GGA-PBEsol run on ordered AlP0.25Sb0.75 (I-42m, #121) (remark: without LO-TO splitting) finished: top optical phonon = 388 cm⁻¹
GGA-PBEsol run on SrY3Si4 (Cm) finished: energy of formation = -0.76 eV per atom
r²SCAN run on CaRhGa (P4/nmm, #129) finished: bulk modulus = 57 GPa
LDA run on AlGa3N2Sb2 (P3m1, #156) finished: volume = 17.6 Å³ per atom
GGA-PBEsol run on MgAl2B2O7 (R32, #155) finished: shear modulus (Hill average) = 41.04 GPa, Young's modulus (Hill average) = 109.9 GPa, elastic constant C11 = 226.9 GPa, elastic constant C12 = 76.12 GPa, elastic constant C13 = 53.84 GPa
r²SCAN run on RbLiWO4 (I-4, #82), uniaxially strained by -2.4% along [001] finished: volume = 18.4 Å³ per atom
LAK run on dichromium boride (I4/mcm, #140) (remark: doubtful: it includes the strain energy of another functional's geometry) finished: energy of formation = 0.04 eV per atom
optB86b-vdW run on MgNiZn (Imma, #74), same cell size and shape as MgIrZn finished: theoretical band gap = 0.00 eV
HSE run on CaIrAg (Imma, #74) (remark: doubtful: it includes the strain energy of another functional's geometry) finished: energy of formation = -0.21 eV per atom
r²SCAN run on MgCd3TeS3 (Cm) finished: mean electron mass = 0.18 electron masses
r²SCAN run on ZrPdP (P-62m, #189) (remark: doubtful) finished: resistivity from phonons at 300 K (in the basal plane) = 168.8 μΩ cm, resistivity from phonons at 300 K (along c) = 118.0 μΩ cm, electron-phonon coupling constant λ = 1.217, electrons' mean free path at 300 K = 1.441 nm
r²SCAN+D3(BJ)-ATM run on KRbH2F4 (I422, #97) finished: volume = 14.2 Å³ per atom
GLLB-SC run on PdPbBr6 (R-3m, #166) (remark: doubtful) finished: mean electron mass = 0.22 electron masses
HSE run on LiZrBi (P4/nmm, #129) finished: energy of formation = -0.39 eV per atom
HSE run on CsO2F2 (C2/m, #12) (remark: doubtful: it relaxed to a cell whose proportions differ from the given one's by over 8%; without LO-TO splitting) finished: top optical phonon = 1768 cm⁻¹
MACE-MPA-0 (machine-learned potential) run on Pb2BeS3 (Immm, #71) finished: energy of formation = -0.35 eV per atom
GGA-PBEsol run on Sc6BCSn2 (Fm-3m, #225) finished: energy of formation = -0.76 eV per atom
GGA-PBEsol run on Ca3SbBr2Cl (P4/mmm, #123) finished: mean electronic relative permittivity = 5.136, long-wavelength refractive index (mean over directions) = 2.266, birefringence (extraordinary less ordinary index) = 0.056
HSE run on ordered Ga0.75Al0.25Sb (Amm2, #38) finished: theoretical smallest direct gap = 0.882 eV
PET-OMat-S (machine-learned potential) run on Ti4InC2P (P-6m2, #187) finished: elastic constant C44 = 99.68 GPa, Poisson's ratio (Hill average) = 0.224, longitudinal speed of sound in a polycrystal = 7.022 km/s, transverse speed of sound in a polycrystal = 4.189 km/s, elastic Debye temperature = 573.9 K
PBEsol+SOC run on Ti2PdNiZn2In2 (P-4m2, #115) finished: theoretical band gap = 0.00 eV
PET-OMAD-S (machine-learned potential) run on LaScPS (R3m) finished: shear modulus (Hill average) = 45.12 GPa, Young's modulus (Hill average) = 115.9 GPa, elastic constant C11 = 140.9 GPa, elastic constant C12 = 57.26 GPa, elastic constant C13 = 66.84 GPa, elastic constant C33 = 143.0 GPa
r²SCAN run on CdPbGeO4 (Pmc2_1, #26), biaxially strained by +0.8% in the (100) plane (remark: without LO-TO splitting) finished: top optical phonon = 536 cm⁻¹
GGA-PBEsol run on Ti3V (Cmcm) finished: volume = 15.7 Å³ per atom
GGA-PBEsol run on Ti5Te (Cmmm, #65), at p = 8 GPa finished: lowest optical phonon at the zone centre (negative if imaginary) = -80.70 cm⁻¹
r²SCAN run on Ti2Co (I4/mcm, #140), same cell size and shape as Zr2Co (remark: without LO-TO splitting) finished: top optical phonon = 216 cm⁻¹
GGA-PBEsol run on baddeleyite-type lutetium oxyfluoride (remark: without LO-TO splitting) finished: top optical phonon = 625 cm⁻¹
LDA run on In2SnS (I-42d, #122) finished: volume = 29.5 Å³ per atom
r²SCAN run on Sr2Zn3CdO6 (C2, #5) finished: mean electron mass = 0.28 electron masses
LDA run on In3AlP2As2 (Pmm2, #25) finished: theoretical band gap = 0.31 eV
PET-OMAD-S (machine-learned potential) run on Pd2CuSn4 (R-3m, #166), at p = 3 GPa finished: lowest optical phonon at the zone centre (negative if imaginary) = 61.49 cm⁻¹
HSE run on Pb5CdS5Se (P3m1, #156), uniaxially strained by -1% along [0001] finished: volume = 25.8 Å³ per atom